DFT results

Crystal & Space group & Case & Theory & Remark & Result \\
\hline
MgZn2Se2Te & Imm2 & - & TM & doubtful: it includes the strain energy of another functional's geometry & energy of formation -0.67 eV/atom \\
Cu3Al2GaS6 & C2/m & - & DFT-PBEsol & - & static permittivity 11.2 \\
carbon disulfide & Cmce & at 1.5 gigapascals & rev-vdW-DF2 & - & computed band gap 2.38 eV \\
SrCaSc2N2O2 & Pm & - & MACE-MPA-0 (machine-learned potential) & - & energy of formation -2.19 eV/atom \\